First-principles data

According to r²SCAN, an arsenic vacancy with F added, close to the interface between Al2O3 and In-terminated InAs(001) (2.0 Å beneath interface 1 in InAs, upper cation-terminated (001) InAs–Al2O3 interface) (remark: one site in one model; one charge is only metastable; includes a wider rearrangement of the stack; its depth differs with its charge; the same calculation in HSE06 missed its lab check) has a transition level above valence band of InAs (+2/+1) of 0.53 eV, a transition level above valence band of InAs (+2/0) of 0.38 eV and a transition level above valence band of InAs (+1/0) of 0.23 eV.
At the HISS level, In on As's site near the interface of HfO2 on In-terminated InAs(001) (8.2 Å into the InAs from interface 1, the upper cation-terminated (001) face of InAs against HfO2, at a site bonded to 4 In) (remark: one site in one model; one charge is only metastable; includes a wider rearrangement of the stack; not converged with the cell's size; the same calculation in HSE06 missed its lab check) shows a transition level above valence band of InAs (+3/+2) of -0.19 eV.